DFT results

At the DFT (LDA) level, Ni2P2S3Te3 (space group Cm) (remark: doubtful) shows a DOS within ~0.2 eV of EF of 0.389 states/eV per atom.